Simulation summary

When a slab cut parallel to the (101̄0) plane of Sc₃RhCu₂ (slab thickness ca. 8 Å, Miller indices {211} in the underlying cubic lattice, Ni substitution at the outermost Cu positions) is calculated with HISS+SOC, the density of states within about 0.2 eV of the Fermi level is 0.596 states/eV per atom.
When a (001) slab of tetragonal Ba₂TaO₄ in I4/mmm, #139 (slab thickness = 19.9 Å) is calculated with HISS, the density of states within about 0.2 eV of the Fermi level is 0.248 states/eV per atom.
When a (110) slab of cubic ZrRhZnIn in F4̄3m, #216 (slab thickness = 9.1 Å) is calculated with r2SCAN, the density of states within about 0.2 eV of the Fermi level is 0.668 states/eV per atom.
We ran r2SCAN on hexagonal PuCl₃ in P6₃/m, #176 (remark: doubtful) and found that its density of states within about 0.2 eV of the Fermi level is 1.238 states/eV per atom and its spin polarisation near the Fermi level is 100 %.
When a (112̄0) slab of trigonal Sc₃Zn₂Ga in P3̄m1, #164 (slab thickness = 9.3 Å) is calculated with LDA, the density of states within about 0.2 eV of the Fermi level is 1.091 states/eV per atom.
We ran r2SCAN on a slab cut parallel to the (100) plane of AgCu₄Al₂ (about 8 Å thick, orientation given in the ordered crystal's axes, with rhodium in place of the outermost silver) and found that its density of states within about 0.2 eV of the Fermi level is 0.330 states/eV per atom.
When the (10-10) surface of Ca2Pd in P-62m (13.6 Å film) is calculated with r2SCAN, the density of states within about 0.2 eV of the Fermi level is 0.461 states/eV per atom.
When monoclinic Pt₄CuGa in C2/m, #12 is calculated with HSE06, the density of states within about 0.2 eV of the Fermi level is 0.334 states/eV per atom.
We ran WC on a (100) slab of tetragonal HfRu₂Si₂ in I4/mmm, #139 (slab thickness = 4.0 Å) and found that its density of states within about 0.2 eV of the Fermi level is 0.981 states/eV per atom.
We ran r2SCAN on a slab cut parallel to the (010) plane of AuAsTe (about 8 Å thick, orientation given in the ordered crystal's axes, with antimony in place of the outermost arsenic) and found that its density of states within about 0.2 eV of the Fermi level is 0.355 states/eV per atom.
When rhombohedral FeCo₃Ni₄ in R3m, #160 is calculated with r2SCAN, the density of states within about 0.2 eV of the Fermi level is 0.994 states/eV per atom, the spin polarisation near the Fermi level is -73.03 % and the largest spin moment on one atom is 2.867 μB.
When a (101) slab of tetragonal ScTi₂Ga₄ in I4/mmm, #139 (slab thickness = 16.6 Å) is calculated with LDA, the density of states within about 0.2 eV of the Fermi level is 0.915 states/eV per atom.